| crystal | space group | system | method | result |
|---|---|---|---|---|
| GaZnZr | #12 | - | DFT-r2SCAN | density of states within about 0.2 eV of the Fermi energy 0.315 states/eV per atom; orientationally averaged unscreened plasma frequency 3.478 eV; directionally averaged resistivity–mean free path product 21.40 10⁻¹⁶ Ω m² |
| Ga4Ta3V | #8 | - | DFT-r2SCAN | ΔE_f -0.2 eV per atom |
| HfGe2 | Cmcm | -4.5% biaxial strain in the (010) plane | DFT-HSE06 | density of states within about 0.2 eV of the Fermi energy 0.256 states/eV per atom; energy relative to the unstrained structure 67.02 meV per atom; average in-plane stress (tensile positive) -14.63 GPa |
| In2N5P3 | #119 | at p = 2 GPa | DFT-r2SCAN | calculated energy gap 0.0 eV |